Calculated properties

- InGaZnO4 (space group P2/m), Si on Ga's site next to a vacancy of Zn, Ga and Zn ordered in rows, charge 0, spin 1/2, about C1 symmetry, nucleus: Si with 4 O at 1.62 to 1.68 Å, part of the defect, 5.26 Å from the atom with the most spin: HSE06 (remark: this charge is never the stable one; the isotropic part lacks core polarization) Fermi-contact hyperfine coupling a for silicon-29 0.03 MHz, ²⁹Si dipolar hyperfine coupling T (A∥ = a_iso + 2T) -0.11 MHz
- HfF4(100) plus one HfF4 unit, reaction Hf* + 4 F* + 4 HCl(g) → HfCl4(g) + 4 HF(g) at the added Hf atom (originally bonded to 6 F), 1.52 nm² supercell: rev-vdW-DF2//r2SCAN+rVV10 (remark: r2SCAN+rVV10 missed its lab check on which materials etch) overall reaction energy per removed atom 2.22 eV
- cyclo[CH(SiI)CHCHCHCH]* on Si-terminated hexagonal MoSi2(10-11): r2SCAN+rVV10//rev-vdW-DF2 (remark: the same calculation in rev-vdW-DF2 missed its lab check) reaction energy of formation from gaseous HI, SiH4, CH4 and H2 3.68 eV
- an isolated pair of neutral Kr and La atoms, lowest electronic state found, relative to the separate atoms: scalar-relativistic ωB97M-V (remark: not checked against measurements) pair potential V(r) at r = 1.4 Å 62.18 eV, pair potential V(r) at r = 1.5 Å 44.26 eV, pair potential V(r) at r = 1.6 Å 31.43 eV, pair potential V(r) at r = 1.8 Å 15.97 eV, pair potential V(r) at r = 2 Å 8.127 eV, pair potential V(r) at r = 2.2 Å 4.089 eV
- gaseous Pd(PMe3)⁺, doublet, cation of: (trimethylphosphine)palladium: ωB97X-D3(BJ) distance between the palladium and phosphorus atoms 2.246 Å
- gas-phase dissociative electron attachment e⁻ + B(NMe2) → B⁻ + NMe2: CCSD(T)//ωB97X-D3(BJ) (remark: not checked against measurements) thermochemical onset at 0 K 4.88 eV
- NH2/NH3-terminated GaN(0001) (3:1, one ligand on every top Ga) after NH2-to-F exchange at 5.7 sites/nm², 1.05 nm² supercell: r2SCAN+rVV10 (remark: the polar slab has an unscreened field) vacuum level shift relative to the unmodified surface, referenced to the electrostatic potential deep in the slab 1.03 eV
- clean (001) surface of C54-type TiSi2, reaction MoO2Cl2 → MoO2Cl* + Cl* at a full inhibitor layer of aniline (bound by aniline → C6H6N* + H*; 4.5 per nm²), surface cell area 1.57 nm²: optB88-vdW//r2SCAN+rVV10 (remark: not checked against measurements; from a constrained structure, not a true saddle; the slab has a lower form; the top may be a constrained point on the way into the layer) TS energy relative to separated reactants 0.33 eV
- hydrogen-passivated Si(111) surface with one H per outermost Si atom, N atom (in F2N; bonded to 2 F, and to Si of the surface) of reacted NF3 (split into F2N (on Si) and F (on Si)), areal coverage of 0.87 per square nanometer: PBEsol ΔSCF on r2SCAN+rVV10 geometries (remark: not checked against measurements; other products may be lower; less sure, as electrons probably drifted into a level that the hole pulls down) N 1s XPS peak shift in binding energy, referenced to N with 3 bonded F neighbours in NF3 vapour -7.64 eV
- the reaction TaH(Cp)* → Ta(Cp)* + H* on N-terminated ε-TaN(10-11): RPBE//rev-vdW-DF2 barrier height from the adsorbed reactant to the transition state 0.56 eV
- α-cristobalite SiO2(101) with 4.9 OCH3 per nm², recoil ejection of H from the surface, outermost H atom with 1 H-C bond to the surface, 4.96 eV recoil along the outward surface normal, 1.63 nm² cell, 0 K, single trajectory: r2SCAN molecular dynamics sphere-integrated magnetic moment on the H after 1.88 fs 0.00 Bohr magnetons, sphere-integrated magnetic moment on the H after 4.51 fs 0.23 Bohr magnetons, sphere-integrated magnetic moment on the H after 8.66 fs 0.33 Bohr magnetons, sphere-integrated magnetic moment on the H after 14.52 fs 0.35 Bohr magnetons, sphere-integrated magnetic moment on the H after 21.93 fs 0.37 Bohr magnetons
- H-transfer step from adsorbed SiHCl3 to the Rh(111) surface, SiHCl3* → SiCl3* + H*: RPBE//rev-vdW-DF2 (remark: it probably has a faster way to split; no saddle, as the path falls straight to the products; the top lies below the separated reactants or products) E_max(proposed path) − E(gas-phase reactant) 0.43 eV
- NO/Ru(0001) with 1.3 preadsorbed C6H5C2H5 per nm², 1.59 nm² cell, PhEt: ethylbenzene: rev-vdW-DF2 shortest N-Ru distance (adsorbate N, surface Ru) 1.99 Å, shortest O-Ru distance (adsorbate O, surface Ru) 2.24 Å, N–O bond length in the adsorbate 1.30 Å
- amorphous multicomponent oxide with In, Ga and Zn cations in a mole ratio of 1:4:1, Ga atom (neighbours O at 1.81, 1.83 and 1.88 Å; nearest metal Zn at 2.96 Å; 2.09 Å from the defect) with the most spin in its sphere at interstitial H (charge 0; as a hydroxyl; nearest metals Ga at 2.1 Å, Ga at 2.4 Å, Zn at 2.4 Å, Ga at 2.6 Å and Ga at 3.3 Å): HSE06 on r2SCAN geometries (remark: a learned potential made the glass; it may ionize in a larger cell; this form is never the stable one in HSE06) site-projected s spin magnetisation (PAW sphere) 0.112 electrons, l = 1 projected spin population in the atom's PAW augmentation sphere 0.115 electrons, d component of the site-projected spin magnetisation (PAW sphere) 0.016 electrons
- m-HfO2, vacant O site paired with a N dopant on an O site, charge -1, on the O site with 4 Hf at 2.14 to 2.25 Å, atom: O with 3 Hf at 2.02 to 2.15 Å and 1 N at 2.56 Å, 2.6 Å from the defect: PBEsol ΔSCF on r2SCAN geometries (remark: such values missed their lab check) O 1s XPS chemical shift vs. the equivalent site in the defect-free crystal -0.42 eV, O 1s BE shift referenced to the mean over O sites in the pristine host -0.66 eV
- surface reaction HF(ads) → F(ads) + H(ads) on Mo(321): r2SCAN+rVV10//rev-vdW-DF2 (remark: the same calculation in rev-vdW-DF2 missed its lab check) barrier height from the adsorbed reactant to the transition state 0.13 eV, energy of the activated complex relative to the reactant in the gas phase -0.54 eV